Computed values

crystal & space group & method & result \\
\hline
Sb$_2$TeS$_2$ & R$\bar{3}$m & GW (G₀W₀@r2SCAN) & calculated minimum direct band gap 1.22 eV; VBM quasiparticle weight Z 0.74; quasiparticle weight at the conduction band minimum 0.77; calculated band gap in the presence of spin-orbit coupling 1.06 eV; calculated smallest same-k valence-to-conduction gap with SOC 1.13 eV \\
AuAg$_4$Y & F$\bar{4}$3m & r2SCAN meta-GGA & interband contribution to ε$_2$ at 3 eV 9.6; interband contribution to ε$_2$ at 5 eV 4.2 \\
NiBi2 & Pnma & r2SCAN+rVV10 & electronic density of states at the Fermi level N(E$_F$) 0.44 per eV per atom \\
LuPtIn & P-62m & r2SCAN meta-GGA & absolute value of the nuclear quadrupole coupling constant of indium 95.3 MHz; frequency of the uppermost In NQR line 15.5 MHz \\